DFT results

Calculations on BaGaGeH (P3m1) with PBE yield a formation energy of -0.5 eV per atom. With PBEsol, we obtain for H2CdSiO4 (Pm) a mean electron effective mass of 0.33 electron masses.